HSE06 gives La2Y4Sn3N2 (I-4m2) (remark: doubtful: it includes the strain energy of another functional's geometry) a formation energy per atom of -1.1 eV per atom. HSEsol predicts that Cu2CdSiS2Te2 (Fmm2) has a calculated energy gap of 1.1 eV.